Formula & Space group & Case & Functional & Remark & Calculated bandgap [eV] \\
\hline
TiAlSnLaO$_6$ & F$\bar{4}$3m & +2% uniaxial strain along [111] & HSEsol & doubtful: the cell's symmetry or starting geometry may have kept it from a lower structure & 3.07 \\
SnTiS$_4$ & - & nanosheet, +2.4% biaxial strain in its plane & DFT (PBE) & - & 0.23 \\